Simulation summary

Sn2MoO6 in P42/mnm, (001) facet, SnO2-terminated, with MoO2 beneath by r²SCAN+U -> outer atoms move out from slab middle (O) -0.38 Å, outer atoms move out from slab middle (Sn) 0.17 Å